Compound	Case	Functional	Remark	Switching barrier Eb [meV per 4-atom cell]
an SnS-type monolayer of SnGeSe2 (Ge and Se above, Sn and Se below)	uniform polarization reversal at fixed lattice	r2SCAN	not checked against measurements	404.32